GaBP2 (space group Cmmm) by r2SCAN -> average distance from B to its 4 nearest neighbors 2.017 Å